Calculated properties

compound	space group	system	method	remark	electron effective mass [electron masses]
BaCuO4	P-1	-	GAM	doubtful	3.01
Au2BrI	P42cm	2D sheet, 2-layer	rVV10	-	1.16